First-principles data

## NbCsSBr<sub>4</sub> (C2, monoclinic)
hybrid DFT (HSE06) results
remark: relaxed again to a b axis 9% longer than its try's
frequency of the most intense Raman mode above 50 cm⁻¹ calculated with HSE06: 551 cm-1
HSE06 differential Raman cross section per unit volume of the most intense peak above 50 cm⁻¹: 286.2 10⁻⁹ per cm and steradian
sum of HSE06 scattering efficiencies of all Raman peaks above 50 cm⁻¹ excluding longitudinal optical phonons: 1088.6 10⁻⁹ per cm and steradian
HSE06 area fraction of the strongest peak in the Raman spectrum: 26 %
HSE06 maximum zone-center phonon frequency without the non-analytical term correction: 551 cm-1